Computed values

Task: estimate the r²SCAN result for the Ti-Cu compound Ti2Cu3 in P4/nmm.
Answer: net magnetic moment μ 0.00 μ_B/atom

Q: What does r²SCAN give for neodymium titanium antimonide (Nd3TiSb5) in P63/mcm (remark: 4f moments left out)?
A: The net magnetic moment μ is 0.00 μ_B/atom.